- SrGaAl2As [P3m1], Cd substituting for Ga, 1 in 6: DFT-PBEsol D(E) averaged from about 0.4 eV below to about 0.4 eV above EF 0.301 states/eV per atom
- trigonal Al4Te2SeS [#156], Ge_Al center (site 2 of 4), 1 in 16: DFT-PBEsol (remark: doubtful) total magnetization of the cell 0.306 μ_B, maximum spin magnetic moment on a single atom 0.031 μ_B
- zinc-blende GaN [F-43m], (110) surface, 9.5 Å film: DFT (LDA) electron affinity (EA) 4.38 eV; vs experimental value: GaN (P63mc): electron affinity = 4.1 eV
- tetragonal hafnium titanium carbide HfTiC2 [#123], (110)-oriented surface, 8.9 Å film: DFT (LDA) D(E) averaged from about 0.2 eV below to about 0.2 eV above EF 0.179 states/eV per atom
- monoclinic Cs4LiAgV2O8 [#8]: PET-OMAD-S+D3(BJ) (machine-learned potential) average volume per atom 18.3 Å^3/atom
- cubic Ga4SbAs3 [#215]: DFT-PBEsol calculated density 5.387 g cm⁻³, average nearest-neighbour interatomic distance 2.489 Å, cell parameter a 5.777 Å, average distance from As to its 4 nearest neighbors 2.475 Å, average distance from Sb to its 4 nearest neighbors 2.585 Å
- β-trisilicon tetranitride, neutral V_Si center, 28-atom cell: vdW-DF total magnetization of the cell 3.938 μ_B, maximum spin magnetic moment on a single atom 0.907 μ_B
- cadmium(II) telluride, In_Cd center, 1 in 16: DFT (LDA) (remark: doubtful: it includes the strain energy of another functional's geometry) energy of substitution 0.94 eV
- LaY3Se4 [Pm-3m]: DFT-r2SCAN compression modulus 82 GPa
- hexagonal indium(II) telluride [#194], two-dimensional structure, 2 layers: PBE+D3(BJ) average nearest-neighbour interatomic distance 2.825 Å, distance between the outermost atomic planes 14.40 Å, avg. interlayer spacing 8.794 Å
- rhombohedral InGa6As2Sb5 [#160]: LAK D(E) averaged from about 0.4 eV below to about 0.4 eV above EF 0.033 states/eV per atom
- ScAlN2, (11-20) film, about 9 Å thick ({110} on the underlying cubic axes), with Ga for the outermost Al: PW91 ionization potential 3.75 eV